K₂CaZn₂Te₄ (space group C2/m, no. 12) | GGA-PBEsol (remark: doubtful) | static dielectric constant 12
Y₃CuSnS₇ (space group P6₃, no. 173), +3% biaxial strain in the (0001) plane | GGA-PBEsol | static dielectric constant 19
MgCrO₄ (space group I4₁/amd, no. 141) | GGA-PBEsol | static dielectric constant 23
Ca₃BAsO₃ (space group P6₃/mmc, no. 194) | GGA-PBEsol | static dielectric constant 14